Compound, Space group, Method, Refractive index at long wavelengths, Electronic permittivity, Refractive index at 589 nm, Birefringence at long wavelengths, Birefringence at 589 nm, Abbe number
K6AuCl5, C2/m, r2SCAN+rVV10 shifted to the HSE06 gap, 1.67, 2.79, 1.71, 0.001, 0.001, 23